DFT results

| Compound | Symmetry | Case | Method | Density [g/cm³] | Cohesive energy [eV/atom] | States at Fermi level [per eV per atom] |
|---|---|---|---|---|---|---|
| hexagonal TaV2C2P | #194 | no spin | r²SCAN | 8.43 | 6.71 | 0.70 |